Computed values

According to r²SCAN, Sc2AgSn3 (space group C2/c) has a Sc-3d N(E_F) per eV per Sc atom of 0.78, an Ag-4d N(E_F) per eV per Ag atom of 0.097, a Sn-5s N(E_F) per eV per Sn atom of 0.052 and a Sn-5p N(E_F) per eV per Sn atom of 0.37.
At the r²SCAN level, La6AuSn2 (space group P-62m) shows a La-5d N(E_F) per eV per La atom of 0.77, a La-4f N(E_F) per eV per La atom of 0.086, an Au-5d N(E_F) per eV per Au atom of 0.052, a Sn-5s N(E_F) per eV per Sn atom of 0.020 and a Sn-5p N(E_F) per eV per Sn atom of 0.29.
At the r²SCAN level, Zr4In3 (space group P6/mmm) shows a Zr-4d N(E_F) per eV per Zr atom of 0.51, an In-5s N(E_F) per eV per In atom of 0.010 and an In-5p N(E_F) per eV per In atom of 0.078.
According to r2SCAN+rVV10, Au2Sb3 (space group R-3m) has an Au-5d N(E_F) per eV per Au atom of 0.12, a Sb-5s N(E_F) per eV per Sb atom of 0.052 and a Sb-5p N(E_F) per eV per Sb atom of 0.61.
At the r²SCAN level, LaRhGa5 (space group P4/mmm) shows a La-5d N(E_F) per eV per La atom of 0.30, a La-4f N(E_F) per eV per La atom of 0.12, a Rh-4d N(E_F) per eV per Rh atom of 0.30, a Ga-4s N(E_F) per eV per Ga atom of 0.050 and a Ga-4p N(E_F) per eV per Ga atom of 0.21.
At the r²SCAN level, MgNiGa6 (space group R-3m) shows a Ni-3d N(E_F) per eV per Ni atom of 0.28, a Ga-4s N(E_F) per eV per Ga atom of 0.092 and a Ga-4p N(E_F) per eV per Ga atom of 0.24.
According to r²SCAN, AuZn (space group P2_13) has an Au-5d N(E_F) per eV per Au atom of 0.059 and a Zn-3d N(E_F) per eV per Zn atom of 0.006.
According to r²SCAN, Hf2PdAu6 (space group C2/m) has a Hf-5d N(E_F) per eV per Hf atom of 0.74, a Pd-4d N(E_F) per eV per Pd atom of 0.16 and an Au-5d N(E_F) per eV per Au atom of 0.086.
According to r²SCAN, Sr2Pt6BAs (space group I4mm) has a Sr-4d N(E_F) per eV per Sr atom of 0.12, a Pt-5d N(E_F) per eV per Pt atom of 0.11, a B-2p N(E_F) per eV per B atom of 0.075, an As-4s N(E_F) per eV per As atom of 0.031 and an As-4p N(E_F) per eV per As atom of 0.19.
At the r²SCAN level, Sc3Mg2Ga4 (space group C2/m) shows a Sc-3d N(E_F) per eV per Sc atom of 0.95, a Ga-4s N(E_F) per eV per Ga atom of 0.022 and a Ga-4p N(E_F) per eV per Ga atom of 0.28.
At the r²SCAN level, ZrTi2PdO (space group I4/mcm) shows a Zr-4d N(E_F) per eV per Zr atom of 0.76, a Ti-3d N(E_F) per eV per Ti atom of 0.82, a Pd-4d N(E_F) per eV per Pd atom of 0.25 and an O-2p N(E_F) per eV per O atom of 0.030.
At the r²SCAN level, TaNi9Ga2 (space group P4/mmm) shows a Ta-5d N(E_F) per eV per Ta atom of 0.12, a Ni-3d N(E_F) per eV per Ni atom of 0.58, a Ga-4s N(E_F) per eV per Ga atom of 0.026 and a Ga-4p N(E_F) per eV per Ga atom of 0.093.
According to r²SCAN, Ta4ZnGa (space group P4/mcc) has a Ta-5d N(E_F) per eV per Ta atom of 0.73, a Zn-3d N(E_F) per eV per Zn atom of 0.035, a Ga-4s N(E_F) per eV per Ga atom of 0.009 and a Ga-4p N(E_F) per eV per Ga atom of 0.087.
At the r²SCAN level, CoRh2Pd (space group R3m) shows a Co-3d N(E_F) per eV per Co atom of 0.53, a Rh-4d N(E_F) per eV per Rh atom of 0.95 and a Pd-4d N(E_F) per eV per Pd atom of 1.11.
According to r²SCAN, TmZnSn2 (space group P4/nmm) has a Tm-5d N(E_F) per eV per Tm atom of 0.60, a Zn-3d N(E_F) per eV per Zn atom of 0.011, a Sn-5s N(E_F) per eV per Sn atom of 0.043 and a Sn-5p N(E_F) per eV per Sn atom of 0.34.
At the r²SCAN level, Ba2YPdO6 (space group Fm-3m) shows a Ba-5d N(E_F) per eV per Ba atom of 0.090, an Y-4d N(E_F) per eV per Y atom of 0.033, a Pd-4d N(E_F) per eV per Pd atom of 1.42 and an O-2p N(E_F) per eV per O atom of 0.60.
According to r²SCAN, Nb6Pd5Au (space group Immm) has a Nb-4d N(E_F) per eV per Nb atom of 0.88, a Pd-4d N(E_F) per eV per Pd atom of 0.28 and an Au-5d N(E_F) per eV per Au atom of 0.14.
According to r²SCAN, La2Pd4ZnAl3 (space group P-4m2) has a La-5d N(E_F) per eV per La atom of 1.16, a La-4f N(E_F) per eV per La atom of 0.10, a Pd-4d N(E_F) per eV per Pd atom of 0.22, a Zn-3d N(E_F) per eV per Zn atom of 0.012 and an Al-3p N(E_F) per eV per Al atom of 0.84.
According to r²SCAN, SrTiSn3 (space group P6_3/mmc) has a Sr-4d N(E_F) per eV per Sr atom of 0.14, a Ti-3d N(E_F) per eV per Ti atom of 1.25, a Sn-5s N(E_F) per eV per Sn atom of 0.013 and a Sn-5p N(E_F) per eV per Sn atom of 0.33.
According to r²SCAN, Pd5ZnIn4 (space group P4/mmm) has a Pd-4d N(E_F) per eV per Pd atom of 0.22, a Zn-3d N(E_F) per eV per Zn atom of 0.009, an In-5s N(E_F) per eV per In atom of 0.082 and an In-5p N(E_F) per eV per In atom of 0.32.
At the r2SCAN+rVV10 level, NiThI (space group C2/m) shows a Ni-3d N(E_F) per eV per Ni atom of 0.39, a Th-6d N(E_F) per eV per Th atom of 0.59, a Th-5f N(E_F) per eV per Th atom of 0.13 and an I-5p N(E_F) per eV per I atom of 0.035.
According to r²SCAN, MgSi (space group Cmcm) has a Si-3p N(E_F) per eV per Si atom of 0.33.
According to r²SCAN, Hf3Co4P4 (space group Immm) has a Hf-5d N(E_F) per eV per Hf atom of 0.23, a Co-3d N(E_F) per eV per Co atom of 0.38 and a P-3p N(E_F) per eV per P atom of 0.067.
At the r²SCAN level, ordered Ba0.5Sr0.5B6 (space group Fm-3m) shows a Ba-5d N(E_F) per eV per Ba atom of 0.014, a Sr-4d N(E_F) per eV per Sr atom of 0.012 and a B-2p N(E_F) per eV per B atom of 0.008.